Calculations on electron carriers in Bi14O16(SeO4)5 (C2) with hybrid DFT (HSE06) yield a Seebeck coefficient S at T = 300 K and doping concentration 1e+18 cm⁻³ of -484 uV/K, a Seebeck coefficient S at T = 300 K and doping concentration 1e+19 cm⁻³ of -288 uV/K, a Seebeck coefficient S at T = 300 K and doping concentration 1e+20 cm⁻³ of -113 uV/K and a Seebeck coefficient S at T = 300 K and doping concentration 1e+21 cm⁻³ of -14 uV/K.

Calculations on free holes in BiInS2 (R-3m) with r²SCAN + SOC (remark: The undoped crystal's own electrons and holes change the coefficient by 10 μV/K or more up to 10²¹ per cm³ at 300 K, up to 10²¹ at 600 K and up to 10²¹ at 900 K, and the second set's often at heavier doping and lower temperature too. Those values, of which some even have their sign reversed, hang on the overlap, and on giving electrons and holes the same relaxation time. r2SCAN can close a real gap. HSE06 gives these bands no gap) yield a Seebeck coefficient S at T = 900 K and doping concentration 1e+18 cm⁻³ of -5 uV/K, a Seebeck coefficient S at T = 900 K and doping concentration 1e+19 cm⁻³ of -5 uV/K, a Seebeck coefficient S at T = 900 K and doping concentration 1e+20 cm⁻³ of -5 uV/K and a Seebeck coefficient S at T = 900 K and doping concentration 1e+21 cm⁻³ of -7 uV/K.

With r²SCAN + SOC, we obtain for holes in Ca2TiSnSi2O10 (P-1) a Seebeck coefficient S at T = 300 K and doping concentration 1e+18 cm⁻³ of 753 uV/K, a Seebeck coefficient S at T = 300 K and doping concentration 1e+19 cm⁻³ of 554 uV/K, a Seebeck coefficient S at T = 300 K and doping concentration 1e+20 cm⁻³ of 357 uV/K and a Seebeck coefficient S at T = 300 K and doping concentration 1e+21 cm⁻³ of 163 uV/K.

Calculations on lanthanum hafnium oxynitride (I212121) with DFT (r2SCAN) yield a largest linear electro-optic coefficient of 5.10 pm/V, a maximum n³r of 71.9 pm/V and a largest n³r divided by the dielectric constant along the field of 1.60 pm/V.